Relaxed structures from a DFT study of Ce on Ga's site in GaAl3P4 (P-43m)

They can include metastable forms and reference structures, such as a clean host or a free molecule. Learned potentials proposed many of the starting structures, and made any amorphous part.

A periodic cell (Al18CeGa5P24, charge +1), relaxed in r2SCAN with forces of up to 0.25 eV/Å left:
48
Lattice="-5.4726 -5.4726 5.4726 -5.4726 5.4726 5.4726 -5.4726 0 -10.9453" pbc="T T T"
P -6.807 1.336 -6.871
P -9.587 -1.376 -6.828
Al -8.118 -2.657 -5.483
Ga -5.428 0.012 -5.499
Al -8.138 2.673 -5.459
P -6.781 -1.313 -4.104
P -9.566 1.366 -4.108
P -9.361 -3.901 -3.901
Al -13.613 -0.001 -2.783
Al -2.816 -0.015 -2.816
Al -10.937 -2.654 -2.665
Al -8.192 0.013 -2.742
Al -10.928 2.679 -2.69
P -4.096 -1.378 -1.379
P -6.839 1.385 -1.387
P -9.561 4.089 -1.374
P -6.816 -4.068 -1.34
P -9.559 -1.309 -1.332
P -12.307 1.337 -1.332
Ga -5.478 0.005 -0.065
Al -8.206 -2.712 -0.003
Ga -10.925 0.014 0.045
Al -8.201 2.727 -0.003
P -9.597 -4.07 1.332
P -6.841 -1.314 1.319
P -4.095 1.332 1.318
P -12.311 -1.36 1.366
P -9.566 1.388 1.377
P -6.846 4.109 1.364
Al -10.953 -2.729 2.731
Al -5.463 -2.658 2.658
Al -8.211 0.011 2.725
Al -10.933 2.745 2.728
Al -5.487 2.676 2.662
Al -13.604 -0.016 2.813
Al -2.773 -0.012 2.757
P -7.046 -3.905 3.889
P -3.944 3.925 3.945
P -9.622 -1.317 4.087
P -6.844 1.372 4.09
Ce -5.432 -5.355 5.428
Ga -5.456 0.021 5.447
Al -8.286 -2.658 5.465
Ga -10.969 0.017 5.478
Al -8.257 2.681 5.463
P -6.797 -1.374 6.794
P -9.598 1.335 6.863
P -6.941 3.968 6.941

A periodic cell (Al18CeGa5P24, charge -1, atomic moments summing to 1.2 μB), relaxed in r2SCAN with forces of up to 0.21 eV/Å left:
48
Lattice="-5.4726 -5.4726 5.4726 -5.4726 5.4726 5.4726 -5.4726 0 -10.9453" pbc="T T T"
P -6.81 1.331 -6.882
Al -8.153 -2.672 -5.462
Ga -5.441 0.014 -5.511
Al -8.148 2.676 -5.481
Ce -10.955 -5.44 -5.441
P -6.788 -1.314 -4.114
P -9.572 1.363 -4.117
P -9.333 -3.869 -3.858
P -12.53 3.843 -3.881
Al -13.627 -0.005 -2.763
Al -2.793 -0.001 -2.805
Al -10.938 -2.667 -2.687
Al -5.48 -2.731 -2.74
Al -8.206 0.005 -2.748
Al -10.935 2.659 -2.674
P -4.095 -1.385 -1.391
P -6.839 1.381 -1.395
P -9.561 4.088 -1.373
P -6.812 -4.087 -1.324
P -9.572 -1.314 -1.332
P -12.315 1.331 -1.304
Ga -5.468 0.003 -0.068
Al -8.202 -2.709 -0.005
Al -8.211 2.718 -0.006
Ga -10.938 -0.001 0.056
P -9.593 -4.081 1.317
P -6.836 -1.309 1.319
P -4.1 1.338 1.302
P -12.317 -1.379 1.381
P -9.574 1.379 1.39
P -6.861 4.083 1.364
Al -10.938 -2.733 2.726
Al -5.478 -2.666 2.677
Al -8.209 -0.001 2.738
Al -5.476 2.674 2.672
Al -13.62 -0.001 2.798
Al -2.789 -0.007 2.753
P -7.065 -3.883 3.857
P -3.903 3.877 3.896
P -4.122 -1.362 4.123
P -9.626 -1.322 4.102
P -6.845 1.366 4.1
Al -8.258 -2.677 5.449
Ga -10.972 0.001 5.505
Ga -5.476 -0.002 5.467
Al -8.271 2.666 5.472
P -6.822 -1.367 6.812
P -9.611 1.328 6.873

A periodic cell (Al18CeGa5P24, charge +2, atomic moments summing to 0.8 μB), relaxed in r2SCAN with forces of up to 0.18 eV/Å left:
48
Lattice="-5.4726 -5.4726 5.4726 -5.4726 5.4726 5.4726 -5.4726 0 -10.9453" pbc="T T T"
P -6.879 1.33 -6.868
P -9.593 -1.448 -6.812
Al -8.066 -2.694 -5.494
Ga -5.466 0.005 -5.522
Al -8.235 2.731 -5.489
Ce -10.964 -4.808 -5.446
P -6.783 -1.338 -4.087
P -9.574 1.346 -4.127
P -12.275 4.084 -4.137
P -9.212 -3.863 -3.738
Al -2.848 -0.111 -2.888
Al -8.203 0.007 -2.762
Al -10.93 2.71 -2.76
Al -5.477 2.717 -2.765
Al -13.663 -0.083 -2.734
Al -10.963 -2.675 -2.609
P -4.09 -1.39 -1.363
P -12.295 1.32 -1.391
P -6.839 1.366 -1.394
P -9.584 4.066 -1.365
P -9.55 -1.317 -1.337
Ga -5.46 0.016 -0.056
Al -8.197 -2.73 -0.011
Ga -10.933 0.018 0.041
Al -8.199 2.707 -0.012
P -9.612 -4.09 1.293
P -12.31 -1.393 1.342
P -6.844 -1.326 1.326
P -6.817 4.065 1.344
P -4.101 1.327 1.375
P -9.559 1.372 1.377
Al -5.426 -2.687 2.598
Al -2.742 -0.086 2.718
Al -8.194 0.007 2.738
Al -10.923 2.721 2.743
Al -5.464 2.725 2.748
Al -13.549 -0.113 2.863
P -7.176 -3.872 3.723
P -9.619 -1.336 4.059
P -6.82 1.345 4.101
P -4.145 4.117 4.132
P -12.261 1.383 4.153
Al -8.336 -2.688 5.465
Ga -10.935 -0.001 5.496
Ga -5.465 -0.015 5.465
Al -8.174 2.717 5.459
P -6.807 -1.453 6.795
P -9.522 1.323 6.841

A periodic cell (Al18CeGa5P24, charge +1), relaxed in r2SCAN with forces of up to 0.16 eV/Å left:
48
Lattice="-5.4726 -5.4726 5.4726 -5.4726 5.4726 5.4726 -5.4726 0 -10.9453" pbc="T T T"
Ce -5.694 0.227 -10.684
P -6.852 1.315 -6.921
Al -8.115 -2.699 -5.512
Ga -5.468 -0.01 -5.535
Al -8.22 2.691 -5.513
P -4.121 1.35 -4.187
P -6.787 -1.355 -4.134
P -9.579 1.317 -4.14
P -9.307 -3.904 -3.891
Al -2.82 -0.074 -2.853
Al -8.198 -0.028 -2.776
Al -5.48 2.686 -2.787
Al -10.929 -2.679 -2.671
Al -10.928 2.604 -2.697
P -4.111 -1.4 -1.388
P -12.325 1.277 -1.352
P -6.847 1.346 -1.418
P -9.587 4.065 -1.408
P -9.554 -1.342 -1.348
Ga -5.49 -0.013 -0.06
Al -8.196 -2.758 -0.032
Ga -10.944 -0.034 0.031
Al -8.225 2.681 -0.041
P -12.323 -1.421 1.341
P -6.845 -1.358 1.305
P -4.098 1.315 1.327
P -6.865 4.039 1.328
P -9.585 1.345 1.356
Al -5.475 -2.721 2.628
Al -8.217 -0.032 2.7
Al -10.944 2.706 2.715
Al -5.487 2.69 2.704
Al -13.597 -0.065 2.787
Al -2.837 -0.079 2.772
P -7.058 -3.964 3.835
P -9.636 -1.366 4.044
P -4.165 -1.44 4.131
P -12.28 1.341 4.118
P -6.842 1.309 4.072
P -4.134 4.043 4.088
Al -8.306 -2.705 5.415
Al -8.29 2.602 5.409
Ga -10.97 -0.051 5.474
Ga -5.509 -0.043 5.478
P -6.857 -1.444 6.815
P -9.604 1.277 6.839
P -7.061 3.796 7.011
Al -8.223 -0.073 8.207

A periodic cell (Al18CeGa5P24, charge +1), relaxed in r2SCAN with forces of up to 0.12 eV/Å left:
48
Lattice="-5.4726 -5.4726 5.4726 -5.4726 5.4726 5.4726 -5.4726 0 -10.9453" pbc="T T T"
P -6.82 1.332 -6.877
Al -8.126 -2.662 -5.474
Ga -5.445 0.007 -5.503
Al -8.158 2.672 -5.468
Ce -10.939 -5.36 -5.442
P -6.788 -1.322 -4.101
P -9.575 1.356 -4.111
P -9.347 -3.896 -3.881
Al -13.631 -0.016 -2.773
Al -2.809 -0.022 -2.82
Al -10.942 -2.662 -2.664
Al -8.2 0.005 -2.742
Al -10.931 2.665 -2.684
Al -5.478 2.735 -2.746
P -4.097 -1.377 -1.378
P -6.842 1.379 -1.387
P -9.57 4.089 -1.376
P -6.81 -4.083 -1.328
P -9.566 -1.317 -1.333
P -12.321 1.329 -1.327
Ga -5.479 0.002 -0.054
Al -8.206 -2.719 -0.003
Ga -10.936 0.003 0.047
Al -8.209 2.721 -0.006
P -9.598 -4.081 1.325
P -6.847 -1.32 1.326
P -4.099 1.333 1.322
P -12.322 -1.375 1.369
P -9.575 1.381 1.378
P -6.85 4.089 1.361
Al -5.475 -2.67 2.659
Al -8.216 0.004 2.731
Al -10.94 2.737 2.736
Al -5.491 2.671 2.677
Al -13.6 -0.02 2.818
Al -2.792 -0.016 2.764
P -7.044 -3.922 3.889
P -3.971 3.933 3.96
P -4.127 -1.388 4.124
P -9.62 -1.332 4.088
P -6.841 1.354 4.101
Al -8.281 -2.673 5.462
Ga -10.961 -0.004 5.491
Ga -5.472 -0.001 5.468
Al -8.264 2.668 5.453
P -6.818 -1.387 6.812
P -9.598 1.33 6.865
P -6.99 3.916 6.986

A periodic cell (Al18CeGa5P24, charge -1, atomic moments summing to 1.3 μB), relaxed in r2SCAN:
48
Lattice="-5.4726 -5.4726 5.4726 -5.4726 5.4726 5.4726 -5.4726 0 -10.9453" pbc="T T T"
P -6.862 1.351 -6.87
Al -8.158 -2.661 -5.455
Ga -5.483 0.036 -5.505
Al -8.215 2.715 -5.474
Ce -11.05 -5.346 -5.344
P -6.814 -1.298 -4.099
P -9.608 1.368 -4.104
P -9.338 -3.842 -3.844
Al -2.819 0.013 -2.801
Al -5.506 -2.722 -2.72
Al -10.953 -2.65 -2.657
Al -13.677 -0.025 -2.73
Al -8.237 0.02 -2.74
Al -10.965 2.676 -2.669
Al -5.499 2.744 -2.743
P -4.117 -1.363 -1.372
P -6.874 1.402 -1.388
P -9.597 4.106 -1.368
P -6.842 -4.078 -1.309
P -9.599 -1.294 -1.312
P -12.332 1.327 -1.3
Ga -5.502 0.032 -0.054
Al -8.229 -2.705 0.008
Al -8.246 2.726 0.004
Ga -10.969 0.011 0.079
P -9.63 -4.072 1.322
P -6.865 -1.29 1.327
P -4.128 1.346 1.331
P -12.358 -1.374 1.389
P -9.607 1.398 1.405
P -6.89 4.093 1.372
Al -5.507 -2.662 2.667
Al -8.234 0.022 2.745
Al -5.508 2.703 2.702
Al -13.652 0.013 2.802
Al -2.834 -0.03 2.78
P -7.093 -3.874 3.855
P -4.026 3.962 3.984
P -9.658 -1.306 4.103
P -6.863 1.364 4.114
P -4.171 -1.375 4.152
Al -8.305 -2.666 5.447
Ga -10.998 0.017 5.517
Ga -5.515 -0.013 5.496
Al -8.291 2.676 5.471
P -6.864 -1.381 6.837
P -9.626 1.329 6.873
P -7.095 3.849 7.073

A periodic cell (Al18CeGa5P24, charge +1), relaxed in r2SCAN with forces of up to 0.17 eV/Å left:
48
Lattice="-5.4726 -5.4726 5.4726 -5.4726 5.4726 5.4726 -5.4726 0 -10.9453" pbc="T T T"
P -6.827 1.334 -6.879
P -9.602 -1.401 -6.813
Al -8.113 -2.668 -5.476
Ga -5.449 0.007 -5.508
Al -8.171 2.681 -5.471
Ce -10.994 -5.287 -5.415
P -6.783 -1.324 -4.101
P -9.569 1.345 -4.11
P -9.328 -3.893 -3.869
Al -13.639 -0.028 -2.76
Al -2.815 -0.032 -2.831
Al -5.476 2.732 -2.751
Al -10.937 -2.663 -2.658
Al -8.193 0.002 -2.74
Al -10.921 2.66 -2.688
P -4.095 -1.377 -1.375
P -6.837 1.38 -1.389
P -9.567 4.088 -1.376
P -6.805 -4.087 -1.327
P -9.561 -1.318 -1.331
P -12.314 1.325 -1.335
Ga -5.472 0.011 -0.053
Al -8.202 -2.722 -0.006
Ga -10.935 0.002 0.047
Al -8.207 2.718 -0.008
P -9.599 -4.084 1.317
P -6.842 -1.318 1.318
P -4.091 1.336 1.331
P -12.317 -1.381 1.365
P -9.575 1.381 1.377
P -6.847 4.083 1.361
Al -5.468 -2.668 2.645
Al -8.213 0.002 2.723
Al -10.937 2.736 2.737
Al -5.485 2.679 2.691
Al -13.591 -0.03 2.819
Al -2.792 -0.029 2.769
P -7.068 -3.902 3.854
P -4.009 3.966 4
P -9.622 -1.328 4.08
P -6.84 1.345 4.096
Al -8.258 2.662 5.449
Al -8.291 -2.668 5.455
Ga -10.959 -0.005 5.493
Ga -5.475 -0.005 5.472
P -6.82 -1.399 6.815
P -9.59 1.325 6.864
P -6.985 3.907 6.984

A periodic cell (Al18CeGa5P24, charge +1), relaxed in r2SCAN with forces of up to 0.18 eV/Å left:
48
Lattice="-5.4726 -5.4726 5.4726 -5.4726 5.4726 5.4726 -5.4726 0 -10.9453" pbc="T T T"
P -6.829 1.345 -6.89
P -9.597 -1.409 -6.818
Al -8.092 -2.664 -5.482
Ga -5.444 0.017 -5.521
Al -8.183 2.702 -5.482
Ce -11.032 -5.15 -5.383
P -6.767 -1.317 -4.108
P -9.559 1.344 -4.12
P -9.286 -3.875 -3.848
Al -8.183 0.004 -2.751
Al -2.814 -0.041 -2.85
Al -13.647 -0.032 -2.75
Al -10.91 2.667 -2.706
Al -10.92 -2.654 -2.65
P -4.085 -1.372 -1.379
P -6.83 1.385 -1.4
P -9.562 4.089 -1.383
P -6.796 -4.086 -1.333
P -9.549 -1.305 -1.33
P -12.303 1.331 -1.348
Ga -5.46 0.025 -0.062
Al -8.191 -2.719 -0.013
Ga -10.926 0.017 0.043
Al -8.197 2.723 -0.015
P -9.592 -4.083 1.304
P -6.83 -1.308 1.303
P -4.081 1.347 1.333
P -12.306 -1.377 1.352
P -9.561 1.387 1.375
P -6.833 4.084 1.352
Al -5.458 -2.663 2.624
Al -10.941 -2.738 2.708
Al -8.2 0.003 2.717
Al -10.926 2.739 2.735
Al -5.471 2.7 2.706
Al -13.575 -0.041 2.818
Al -2.78 -0.037 2.756
P -7.09 -3.879 3.809
P -4.054 4.023 4.049
P -9.622 -1.32 4.069
P -6.829 1.344 4.089
Al -8.296 -2.659 5.441
Al -8.237 2.67 5.44
Ga -10.95 0.004 5.489
Ga -5.47 -0.006 5.469
P -6.816 -1.409 6.813
P -9.572 1.331 6.854
P -6.95 3.927 6.952

A periodic cell (Al18CeGa5P24, charge -1, atomic moments summing to 1.2 μB), relaxed in r2SCAN with forces of up to 0.12 eV/Å left:
48
Lattice="-5.4726 -5.4726 5.4726 -5.4726 5.4726 5.4726 -5.4726 0 -10.9453" pbc="T T T"
P -6.841 1.291 -6.857
P -9.571 -1.431 -6.845
Ce -10.493 -5.001 -5.915
Ga -5.442 0.003 -5.518
Al -8.128 -2.664 -5.373
Al -8.158 2.639 -5.448
P -4.15 1.38 -4.155
P -12.224 4.156 -4.183
P -6.777 -1.298 -4.068
P -9.605 1.353 -4.096
P -9.327 -3.875 -3.746
Al -13.587 -0.099 -2.799
Al -2.829 -0.014 -2.798
Al -10.991 2.757 -2.76
Al -5.485 -2.748 -2.699
Al -8.232 0.017 -2.726
Al -10.959 -2.691 -2.629
P -4.092 -1.406 -1.365
P -6.851 1.388 -1.392
P -9.573 4.053 -1.36
P -6.819 -4.086 -1.284
P -9.605 -1.295 -1.313
P -12.354 1.354 -1.339
Ga -5.473 0.003 -0.082
Al -8.243 -2.718 0.004
Al -8.207 2.714 0.015
Ga -10.96 0.041 0.051
P -6.875 -1.285 1.306
P -4.125 1.293 1.324
P -12.339 -1.366 1.376
P -9.588 1.394 1.403
P -6.848 4.095 1.387
Al -10.954 -2.732 2.728
Al -5.561 -2.652 2.65
Al -2.712 -0.084 2.676
Al -5.502 2.634 2.68
Al -8.236 0.01 2.76
Al -13.622 -0.019 2.853
P -7.177 -3.865 3.85
P -3.871 3.771 3.867
P -9.649 -1.312 4.119
P -6.862 1.35 4.127
Ga -5.441 -0.028 5.433
Al -8.319 -2.69 5.472
Ga -10.949 0.038 5.531
Al -8.176 2.761 5.531
P -6.78 -1.419 6.774
P -9.57 1.35 6.917

A periodic cell (Al18CeGa5P24, atomic moments summing to 0.9 μB), relaxed in r2SCAN with forces of up to 0.16 eV/Å left:
48
Lattice="-5.4726 -5.4726 5.4726 -5.4726 5.4726 5.4726 -5.4726 0 -10.9453" pbc="T T T"
P -6.8 1.333 -6.883
P -9.584 -1.361 -6.831
Al -8.149 -2.673 -5.469
Ga -5.434 0.015 -5.516
Al -8.142 2.674 -5.485
P -6.788 -1.31 -4.122
P -9.573 1.382 -4.113
P -12.456 3.907 -3.95
P -9.36 -3.887 -3.889
Al -13.623 -0.013 -2.776
Al -8.202 0.017 -2.753
Al -2.798 0.017 -2.803
Al -10.929 -2.658 -2.687
Al -5.47 -2.723 -2.747
Al -10.942 2.669 -2.672
P -4.084 -1.383 -1.389
P -6.836 1.386 -1.396
P -9.552 4.089 -1.379
P -6.812 -4.069 -1.328
P -9.569 -1.3 -1.331
P -12.317 1.332 -1.32
Ga -5.456 0.012 -0.072
Al -8.201 -2.696 0
Ga -10.939 0.014 0.048
Al -8.198 2.731 0
P -9.599 -4.069 1.318
P -6.82 -1.3 1.317
P -4.087 1.333 1.304
P -12.324 -1.364 1.37
P -9.566 1.386 1.384
P -6.851 4.105 1.375
Al -10.947 -2.717 2.726
Al -5.472 -2.666 2.677
Al -8.198 0.016 2.734
Al -5.466 2.676 2.663
Al -13.617 0.014 2.8
Al -2.773 -0.018 2.752
P -7.054 -3.88 3.882
P -3.903 3.882 3.9
P -9.624 -1.305 4.095
P -6.833 1.382 4.098
Ce -5.432 -5.404 5.43
Al -8.268 -2.658 5.453
Ga -10.971 0.016 5.497
Ga -5.454 0.013 5.452
Al -8.261 2.671 5.48
P -6.798 -1.356 6.794
P -9.602 1.332 6.868

A periodic cell (Al36CeGa11P48, charge +1), relaxed in r2SCAN with forces of up to 0.13 eV/Å left:
96
Lattice="5.4726 10.9453 5.4726 5.4726 5.4726 -10.9453 -5.4726 10.9453 -5.4726" pbc="T T T"
Al 2.727 10.947 -13.671
Al 0.011 13.597 -13.602
P 4.099 12.311 -12.311
P 1.372 15.049 -12.316
P 4.137 17.797 -12.272
P 4.104 23.259 -12.307
Ga -0.018 10.944 -10.907
Ga 5.474 10.951 -10.941
Al 2.738 13.67 -10.937
Ga 0.005 16.41 -10.937
Ga 5.474 16.4 -10.933
Al 2.74 19.153 -10.923
Ga 5.468 21.882 -10.937
Ce 5.312 5.629 -10.724
P 4.116 9.553 -9.587
P 1.375 12.308 -9.566
P 6.844 12.308 -9.568
P -1.365 15.044 -9.572
P 4.102 15.035 -9.57
P 1.372 17.777 -9.572
P 6.81 17.795 -9.595
P 4.098 20.528 -9.562
P 6.839 23.259 -9.573
Al 0.004 8.204 -8.201
Al -2.721 10.943 -8.211
Al 2.737 10.928 -8.207
Al 0.008 13.677 -8.202
Al 5.468 13.665 -8.203
Al 2.739 16.405 -8.206
Al -0.002 19.14 -8.206
Al 5.457 19.15 -8.202
Al 2.722 21.873 -8.188
Al 5.492 8.28 -8.133
P 4.115 6.822 -6.866
P 1.377 9.562 -6.841
P 6.853 9.619 -6.788
P -1.358 12.305 -6.836
P 4.094 12.303 -6.841
P 1.374 15.043 -6.841
P 6.834 15.045 -6.833
P 4.096 17.783 -6.838
P 1.356 20.507 -6.832
P 6.797 20.556 -6.843
P 4.079 23.227 -6.79
Ga -0.029 5.498 -5.456
Al -2.722 8.195 -5.466
Al 2.733 8.186 -5.476
Ga 0.015 10.937 -5.467
Al 8.121 13.589 -5.483
Al 2.732 13.674 -5.471
Al -2.641 13.757 -5.49
Ga 0.031 16.439 -5.479
Ga 5.458 16.412 -5.468
Al 2.739 19.156 -5.466
Al 8.14 19.212 -5.482
Al 2.725 2.731 -5.448
Ga 5.43 10.936 -5.44
P 1.374 6.832 -4.096
P 4.082 9.546 -4.095
P -1.357 9.568 -4.103
P 1.372 12.308 -4.097
P 6.789 12.274 -4.069
P 4.098 15.044 -4.101
P -1.317 15.093 -4.093
P 1.381 17.791 -4.1
P 6.852 17.772 -4.108
P 4.107 20.511 -4.091
P -3.857 12.523 -3.901
P 9.357 14.805 -3.893
Al 0.013 2.796 -2.8
Al 2.739 5.46 -2.73
Al 0.007 8.195 -2.729
Al -2.647 10.924 -2.666
Al 2.724 10.925 -2.729
Al 0.013 13.679 -2.73
Al 5.445 13.675 -2.719
Al -2.729 16.419 -2.732
Al 2.735 16.413 -2.733
Al 8.123 16.394 -2.656
Al -0.005 19.14 -2.748
P 1.362 4.097 -1.357
P 4.102 6.833 -1.371
P 1.362 9.563 -1.361
P 4.081 12.303 -1.363
P 1.367 15.054 -1.365
P 4.104 17.788 -1.375
P 1.404 20.483 -1.401
P 6.784 15.033 -1.311
Al 2.735 8.193 -0.003
Ga 5.463 10.94 -0.002
Al 2.726 13.68 -0.002
P 4.098 9.567 1.366
P 6.833 12.299 1.38
P 4.08 15.078 1.352
Al 2.669 10.918 2.67
P 3.923 12.483 3.901

A periodic cell (Al18CeGa5P24, charge +1), relaxed in r2SCAN with forces of up to 0.18 eV/Å left:
48
Lattice="-5.4726 -5.4726 5.4726 -5.4726 5.4726 5.4726 -5.4726 0 -10.9453" pbc="T T T"
Al -8.279 -0.024 -8.126
P -6.822 1.335 -6.855
P -9.484 3.988 -6.901
P -9.613 -1.389 -6.777
Al -8.135 -2.689 -5.453
Ga -5.45 -0.001 -5.488
Al -8.168 2.69 -5.451
Ga -10.954 0.002 -5.439
P -12.298 -1.383 -4.097
P -6.787 -1.336 -4.088
P -9.561 1.351 -4.087
P -9.387 -3.948 -3.911
P -12.505 3.852 -3.867
Al -2.802 -0.011 -2.813
Al -10.928 -2.678 -2.657
Al -13.646 -0.02 -2.722
Al -8.185 -0.001 -2.723
Al -10.908 2.641 -2.642
P -4.074 -1.372 -1.356
P -6.828 1.381 -1.371
P -9.557 4.088 -1.357
P -6.811 -4.081 -1.323
P -9.559 -1.325 -1.322
P -12.305 1.317 -1.299
Al -8.196 -2.716 0.009
Ga -5.462 0.013 -0.035
Al -8.198 2.719 0.013
Ga -10.931 -0.012 0.067
Ce -0.165 0.093 0.097
P -9.597 -4.084 1.331
P -6.83 -1.312 1.335
P -4.075 1.336 1.345
P -12.311 -1.386 1.391
P -9.562 1.375 1.394
P -6.839 4.085 1.384
Al -10.938 -2.736 2.743
Al -5.461 -2.662 2.672
Al -8.2 0.007 2.747
Al -5.457 2.691 2.718
Al -13.607 -0.017 2.815
Al -10.925 2.737 2.751
P -7.055 -3.884 3.878
P -9.618 -1.319 4.107
P -6.83 1.362 4.121
Al -8.279 -2.652 5.476
Ga -10.971 0.002 5.505
Al -8.269 2.648 5.483
P -9.602 1.316 6.885

A periodic cell (Al36CeGa11P48, charge +1), relaxed in r2SCAN with forces of up to 0.15 eV/Å left:
96
Lattice="5.4726 10.9453 5.4726 5.4726 5.4726 -10.9453 -5.4726 10.9453 -5.4726" pbc="T T T"
P 1.543 17.972 -14.873
Al 2.726 10.949 -13.676
Al 2.794 16.416 -13.619
P 4.096 12.314 -12.315
P 1.36 15.05 -12.315
P 4.129 17.798 -12.28
P 4.099 23.265 -12.305
Al 2.682 8.259 -10.939
Ga 0.005 10.941 -10.939
Ga 5.467 10.948 -10.944
Al 2.734 13.675 -10.942
Ga -0.006 16.417 -10.938
Ga 5.471 16.405 -10.939
Al 2.732 19.153 -10.928
Ga 5.466 21.883 -10.94
Ce 5.474 27.312 -10.907
P 4.101 9.576 -9.575
P 1.371 12.31 -9.576
P 6.835 12.309 -9.57
P -1.372 15.046 -9.573
P 4.099 15.041 -9.577
P 1.365 17.783 -9.572
P 6.812 17.789 -9.594
P 4.098 20.524 -9.568
P 6.83 23.266 -9.576
Al -2.677 10.949 -8.269
Al 8.149 16.404 -8.257
Al 0.008 8.202 -8.208
Al 2.73 10.941 -8.204
Al 8.203 10.948 -8.202
Al 0.002 13.672 -8.215
Al 5.458 13.668 -8.207
Al 2.732 16.404 -8.212
Al 5.461 19.148 -8.207
Al 2.721 21.872 -8.196
Al 5.467 8.276 -8.142
Al 5.465 24.554 -8.133
P 9.415 17.936 -6.995
P 1.371 15.031 -6.853
P 6.814 20.543 -6.853
P 4.1 6.837 -6.848
P 1.364 9.572 -6.839
P 6.842 9.613 -6.792
P -1.372 12.313 -6.839
P 4.094 12.306 -6.837
P 6.829 15.042 -6.839
P 4.096 17.779 -6.849
P 1.355 20.509 -6.834
P 4.077 23.221 -6.797
Al 2.726 2.731 -5.454
Ga -0.011 5.471 -5.459
Al -2.678 8.146 -5.469
Al 2.723 8.197 -5.469
Ga 0.005 10.945 -5.469
Al 8.12 13.605 -5.472
Al -2.674 13.747 -5.475
Al 2.73 13.671 -5.473
Ga 0.019 16.411 -5.497
Ga 5.46 16.412 -5.472
Al 2.74 19.15 -5.481
Ga 5.431 10.935 -5.44
P 1.36 6.838 -4.098
P -1.374 9.578 -4.105
P 4.08 9.552 -4.091
P 1.368 12.31 -4.096
P 6.789 12.277 -4.072
P 4.098 15.04 -4.107
P -1.332 15.086 -4.091
P 1.385 17.756 -4.137
P 6.841 17.776 -4.107
P 4.135 20.504 -4.129
P 9.362 14.84 -3.902
Al -0.005 2.79 -2.783
Al -0.013 19.087 -2.803
Al 2.732 5.469 -2.737
Al -0.004 8.203 -2.732
Al 5.463 8.196 -2.732
Al 2.723 10.928 -2.729
Al 0.008 13.68 -2.731
Al 5.446 13.677 -2.721
Al 2.735 16.402 -2.739
Al 8.132 16.415 -2.665
P 1.541 20.341 -1.553
P 1.362 4.103 -1.365
P 4.096 6.833 -1.368
P 1.36 9.565 -1.364
P 4.084 12.304 -1.363
P 1.366 15.052 -1.364
P 4.131 17.755 -1.385
P 6.798 15.03 -1.325
Al 2.727 8.195 -0.001
Ga 5.462 10.939 -0.001
Al 2.723 13.675 0
P 4.093 9.569 1.369
P 6.826 12.306 1.379
P 4.077 15.073 1.352

A periodic cell (Al36CeGa11P48, atomic moments summing to 0.9 μB), relaxed in r2SCAN:
96
Lattice="5.4726 10.9453 5.4726 5.4726 5.4726 -10.9453 -5.4726 10.9453 -5.4726" pbc="T T T"
P 1.37 15.045 -12.32
Ga 0.009 10.939 -10.944
Al 2.735 13.674 -10.945
Ga -0.003 16.406 -10.945
Al 2.736 19.153 -10.936
P 4.105 9.577 -9.583
P 1.375 12.308 -9.578
P -1.367 15.036 -9.574
P 4.108 15.034 -9.582
P 1.369 17.776 -9.581
P 4.105 20.527 -9.576
Al 5.476 8.27 -8.152
Al 2.735 10.936 -8.21
Al 0.002 13.661 -8.213
Al 5.469 13.665 -8.208
Al 2.741 16.401 -8.222
Al -0.004 19.139 -8.212
Al 5.468 19.148 -8.216
Al 2.728 21.872 -8.199
Al 5.461 24.563 -8.145
P 4.107 6.834 -6.852
P 1.38 15.024 -6.865
P 4.106 17.773 -6.856
P 6.814 20.548 -6.859
P 1.372 9.564 -6.841
P 6.841 9.614 -6.795
P -1.377 12.307 -6.839
P 4.096 12.304 -6.842
P 6.841 15.036 -6.846
P 1.358 20.506 -6.84
P 4.089 23.218 -6.8
Ga 0 5.467 -5.465
Al 2.732 8.188 -5.472
Ce -5.451 10.905 -5.454
Ga 0.002 10.935 -5.475
Al 8.137 13.61 -5.464
Al -2.678 13.74 -5.468
Al 2.733 13.666 -5.476
Ga 0.031 16.404 -5.509
Ga 5.473 16.408 -5.477
Al 2.752 19.148 -5.488
Al 8.162 19.202 -5.482
Al 2.731 24.613 -5.462
Ga 5.436 10.934 -5.442
P 1.394 17.745 -4.156
P 1.368 6.835 -4.098
P -1.373 9.574 -4.103
P 4.081 9.552 -4.095
P 1.366 12.303 -4.102
P 6.792 12.272 -4.078
P 4.105 15.034 -4.115
P -1.322 15.086 -4.104
P 6.853 17.776 -4.112
P 4.147 20.504 -4.138
P -3.902 12.527 -3.901
P 9.36 14.831 -3.897
Al 0.009 19.082 -2.808
Al 2.797 21.875 -2.797
Al 2.737 5.463 -2.738
Al -0.001 8.2 -2.738
Al 2.725 10.928 -2.731
Al -2.682 10.951 -2.683
Al 0.008 13.679 -2.736
Al 5.459 13.676 -2.723
Al -2.732 16.414 -2.732
Al 2.745 16.4 -2.747
Al 8.148 16.402 -2.677
Al 5.485 19.141 -2.743
P 1.579 20.301 -1.587
P 1.366 4.104 -1.367
P -1.379 6.842 -1.378
P 4.105 6.829 -1.376
P 1.363 9.561 -1.367
P 4.091 12.301 -1.368
P 1.369 15.054 -1.371
P 4.145 17.747 -1.387
P -1.369 17.793 -1.368
P -1.338 12.32 -1.337
P 6.808 15.031 -1.326
Ga -0.002 5.48 -0.003
Al 2.739 8.194 -0.006
Ga 0.002 10.932 0.001
Ga 5.468 10.936 0
Al 2.73 13.677 -0.007
Ga 0.002 16.42 0.002
Al 2.802 19.091 -0.011
P 1.342 12.312 1.339
P 4.088 15.075 1.341
P 1.375 6.836 1.372
P 4.1 9.564 1.368
P 6.833 12.303 1.38
P 1.369 17.8 1.368
Al 2.686 10.94 2.686
Al 5.464 13.73 2.69
Al 2.731 16.416 2.731
P 3.92 12.49 3.919
